DFT results

Formula, Theory, Remark, "log10 of the upper-bound rate coefficient in s⁻¹ (300 °C, 100 Pa N₂ buffer gas)"
gas-phase reaction WOCl4 → WOCl3 + Cl, a collision-limit estimate on CCSD(T)//PBE0-D3(BJ) with Lindemann falloff, not checked against measurements, -7.8